Crystal	Case	Method	Remark	Shortest adsorbate–surface Cl–Ir distance [Å]	Longest adsorbate–surface Cl–Ir bond [Å]	Δz above the uppermost heavy atom of the adsorbate-free surface [Å]
pristine Ir(111)	Cl atom (bonded to 3 Ir of the surface; one of 2 alike) of reacted Cl2 (split into 2 × Cl (on Ir)), surface coverage 0.98 nm⁻²	r2SCAN+rVV10	other products may be lower	2.48	2.49	1.9